Calculated properties

Within r²SCAN, Ia-3 In2O3 containing 1.9×10²¹ Ta atoms/cm³ in place of 6.25% of the In atoms (dopants: neutral and periodic, site neighbors: 6 O, lattice: undoped r2SCAN, site symmetry: 2, SOC: off) (remark: not checked against measurements; another form is close in energy, and other methods may prefer it; its carriers just fill a band of the ordered array, and might be free in a random alloy) is found to have a calculated average position of the impurity-derived gap band with respect to the valence band top of 0.06 eV, a calculated bottom of the impurity band in the band gap, measured from the valence band maximum of -0.04 eV, a calculated upper edge of the in-gap impurity band relative to the VBM of 0.15 eV, a filling fraction of the dopant-induced band in the gap of 100 %, a Ta character of the in-gap impurity band of 0.0 % and a weight of the in-gap impurity band on the neighbors of Ta of 5 %. InP (F-43m) with O on 1.56% of the P sites (3.1×10²⁰ cm⁻³) (periodic array of neutral dopants, at the undoped r2SCAN+rVV10 lattice, no spin-orbit coupling) was studied in r²SCAN (remark: not checked against measurements; its carriers are neither clearly free nor bound), where its calculated average position of the impurity-derived gap band with respect to the valence band top equals 1.00 eV, its calculated bottom of the impurity band in the band gap, measured from the valence band maximum equals 0.50 eV, its calculated upper edge of the in-gap impurity band relative to the VBM equals 1.12 eV, its filling fraction of the dopant-induced band in the gap equals 50 %, its O character of the in-gap impurity band equals 6 % and its weight of the in-gap impurity band on the neighbors of O equals 37 %.